DFT results

With r2SCAN+D3(BJ), we obtain for neutral interstitial bromine in HgBr2 in P-3m1, #164 (27-atom host supercell) a largest shift of a host atom of 1.954 Å.
With r2SCAN+SOC, we obtain for Pt4CaGe2(001) in P42/mnm, #136 (film thickness 7.9 Å) a work function of 4.48 eV.
With r²SCAN, we obtain for AlBa3Sb2O9 in P-3m1, #164 a lattice constant a of 5.750 Å and a lattice constant c of 7.064 Å.
With r²SCAN, we obtain for a neutral arsenic-site vacancy in Li3As in P63/mmc, #194 (24-atom host supercell) a mean outward shift of the defect site's first shell of neighbours of 0.079 Å and a largest shift of a host atom of 0.299 Å.
Calculations on a manganese substitutional on gold in fluorite-type In2Au (sublattice concentration 1/8) with r²SCAN (remark: doubtful: a missing or small moment may come from starting with too little spin, or none) yield a density of states within about 0.4 eV of the Fermi level of 0.445 states/eV per atom.
With r2SCAN+D3(BJ), we obtain for WMo2SnS8 in P-6m2 a calculated gap between filled and empty levels of 0.135 eV.
With r²SCAN, we obtain for In3Hf5 in Cmmm, #65 a density of states within about 0.4 eV of the Fermi level of 0.749 states/eV per atom.
Calculations on neutral cobalt on the rhodium site in Co4RhNb in F-43m, #216 (pure-element reservoirs, 24-atom supercell) with PET-OMat-S (machine-learned potential) yield a formation energy of 0.73 eV.
With PBEsol+U, we obtain for the (001) surface of LaCrF6 in Fm-3m (4.2 Å film) an ionization energy of 6.03 eV.
With HSE06, we obtain for the (100) surface of In2SeS in P2/m (13.9 Å film) (remark: doubtful) a work function of 5.58 eV.
With PET-OMAD-S (machine-learned potential), we obtain for a mercury substitutional on gallium (5-fold site) in Ga3Zn4Ba2Ge in C222, #21 (sublattice concentration 1/9) a substitution energy of 0.01 eV.
With GGA-PBEsol, we obtain for La4GeP2 in Cmcm, #63 a volume of 28.8 Å³/atom.